Q: What does r²SCAN give for Sc2HfRh3Ge3 (Amm2)?
A: The magnitude of the Hf quadrupole coupling constant is 227 MHz and the max. NQR freq. (Hf) is 47.5 MHz.